DFT results

Calculations on the gas-phase dissociation GaMe2 → GaMe + CH3 with PBE0-D3(BJ)//ωB97X-D3(BJ) (remark: not checked against measurements) yield a bond dissociation energy at 0 K of 1.45 eV.
Calculations on the gas-phase dissociation CuHF → CuH + F with r²SCAN-D4//ωB97X-D3(BJ) (remark: not checked against measurements) yield a bond dissociation energy at 0 K of 3.52 eV.
Calculations on the gas-phase dissociation InCl3(PH3) → InCl2(PH3) + Cl with CCSD(T)//ωB97X-D3(BJ) (remark: not checked against measurements) yield a bond dissociation energy at 0 K of 3.94 eV.
Calculations on Cl atom loss from gaseous RhCl4 to form RhCl3 with PBE0-D3(BJ)//ωB97X-D3(BJ) (remark: not checked against measurements; a ground state's spin is unsure) yield a bond dissociation energy at 0 K of 2.05 eV.
With B2GP-PLYP-D3(BJ)//ωB97X-D3(BJ), we obtain for the gas-phase dissociation Te(iPr)F → TeF + iPr (remark: not checked against measurements) a bond dissociation energy at 0 K of 2.14 eV.
Calculations on F atom loss from gaseous BiOF to form BiO with ωB97M-V//ωB97X-D3(BJ) (remark: not checked against measurements) yield a bond dissociation energy at 0 K of 3.90 eV.
With r²SCAN-D4//ωB97X-D3(BJ), we obtain for the reaction Si(CF3)F2(g) → SiF2(g) + CF3(g) (remark: not checked against measurements) a bond dissociation energy at 0 K of 1.56 eV.
Calculations on the gas-phase dissociation GaHBr2 → GaBr2 + H with PBE0-D3(BJ)//ωB97X-D3(BJ) (remark: not checked against measurements) yield a bond dissociation energy at 0 K of 3.02 eV.
Calculations on the gas-phase dissociation GeH2(NH2) → GeH2 + NH2 with PBE0-D3(BJ)//ωB97X-D3(BJ) (remark: not checked against measurements) yield a bond dissociation energy at 0 K of 2.60 eV.
Calculations on O atom loss from gaseous CrO2F to form CrOF with PBE0-D3(BJ)//ωB97X-D3(BJ) (remark: not checked against measurements) yield a bond dissociation energy at 0 K of 4.25 eV.
Calculations on the gas-phase dissociation SiFI2 → SiI2 + F with ωB97M-V//ωB97X-D3(BJ) (remark: not checked against measurements) yield a bond dissociation energy at 0 K of 4.60 eV.
Calculations on the reaction CoCl(CO)3(g) → CoCl(CO)2(g) + CO(g) with r²SCAN-D4//ωB97X-D3(BJ) (remark: not checked against measurements; a ground state's spin is unsure) yield a bond dissociation energy at 0 K of 1.22 eV.